DFT results

PBE+D3(BJ) run on In8Te2Se5S [Pm] (remark: doubtful: the gap is so narrow that the bands may be inverted) finished: effective mass of electrons = 0.06 m_0